C2H16N4O18P2U2 (P-1)
functional: r2SCAN+rVV10
shear modulus: 12.7 GPa
Young's modulus: 33.3 GPa
Poisson ratio: 0.31
density: 3.43 g/cm³
hydrostatic bulk modulus: 25.2 GPa
universal anisotropy index: 2.7

denningite-type CuMnTe4O10
functional: r2SCAN+U
shear modulus: 29.4 GPa
Young's modulus: 74.8 GPa
Poisson ratio: 0.27
density: 5.32 g/cm³
hydrostatic bulk modulus: 49.2 GPa
universal anisotropy index: 1.7

Fe2Pd3Cu (P4/mmm)
functional: r2SCAN
shear modulus: 59.1 GPa
Young's modulus: 159 GPa
Poisson ratio: 0.35
density: 10.1 g/cm³
hydrostatic bulk modulus: 175 GPa
universal anisotropy index: 0.99

YSc2Fe9 (R-3m)
functional: r2SCAN
shear modulus: 63.8 GPa
Young's modulus: 162 GPa
Poisson ratio: 0.27
density: 6.42 g/cm³
hydrostatic bulk modulus: 116 GPa
universal anisotropy index: 0.13

SrCa2Al6 (P6/mmm)
functional: r2SCAN
shear modulus: 34.6 GPa
Young's modulus: 81.2 GPa
Poisson ratio: 0.17
density: 2.51 g/cm³
hydrostatic bulk modulus: 31.0 GPa
universal anisotropy index: 3.6

W3Mn3B4 (Amm2)
functional: r2SCAN
shear modulus: 196 GPa
Young's modulus: 474 GPa
Poisson ratio: 0.21
density: 12.3 g/cm³
hydrostatic bulk modulus: 272 GPa
universal anisotropy index: 0.22

Sr2CaYTe4 (P2/m)
functional: r2SCAN+rVV10
shear modulus: 27.6 GPa
Young's modulus: 68.7 GPa
Poisson ratio: 0.25
density: 5.10 g/cm³
hydrostatic bulk modulus: 45.0 GPa
universal anisotropy index: 1.4

Sc2HfRh3Ge3 (Amm2)
functional: r2SCAN
shear modulus: 77.9 GPa
Young's modulus: 202 GPa
Poisson ratio: 0.30
density: 8.97 g/cm³
hydrostatic bulk modulus: 167 GPa
universal anisotropy index: 0.11

ZrMn2SiC (Cmcm)
functional: r2SCAN
shear modulus: 87.8 GPa
Young's modulus: 223 GPa
Poisson ratio: 0.27
density: 6.25 g/cm³
hydrostatic bulk modulus: 160 GPa
universal anisotropy index: 0.47

SrRhZn2 (Cmcm)
functional: r2SCAN
shear modulus: 22.6 GPa
Young's modulus: 59.2 GPa
Poisson ratio: 0.31
density: 6.30 g/cm³
hydrostatic bulk modulus: 51.1 GPa
universal anisotropy index: 0.75

Hf2TiNi2Pd2As4 (Pm)
functional: r2SCAN
shear modulus: 65.7 GPa
Young's modulus: 171 GPa
Poisson ratio: 0.30
density: 9.52 g/cm³
hydrostatic bulk modulus: 142 GPa
universal anisotropy index: 0.11

Zn3Al24O40 (Cm)
functional: r2SCAN
shear modulus: 102 GPa
Young's modulus: 263 GPa
Poisson ratio: 0.28
density: 3.92 g/cm³
hydrostatic bulk modulus: 202 GPa
universal anisotropy index: 0.92

Ca2AgZnF8 (P-1)
functional: r2SCAN
shear modulus: 31.2 GPa
Young's modulus: 81.2 GPa
Poisson ratio: 0.30
density: 4.29 g/cm³
hydrostatic bulk modulus: 66.1 GPa
universal anisotropy index: 1.2

Zr2AlAs (Amm2)
functional: r2SCAN
shear modulus: 74.5 GPa
Young's modulus: 187 GPa
Poisson ratio: 0.26
density: 6.25 g/cm³
hydrostatic bulk modulus: 127 GPa
universal anisotropy index: 0.87

C9H16O4 (P-1)
functional: r2SCAN+rVV10
shear modulus: 6.5 GPa
Young's modulus: 16.9 GPa
Poisson ratio: 0.31
density: 1.38 g/cm³
hydrostatic bulk modulus: 13.5 GPa
universal anisotropy index: 2.3

Sr8Si11 (Imm2)
functional: r2SCAN
shear modulus: 34.5 GPa
Young's modulus: 83.7 GPa
Poisson ratio: 0.21
density: 3.42 g/cm³
hydrostatic bulk modulus: 48.9 GPa
universal anisotropy index: 0.11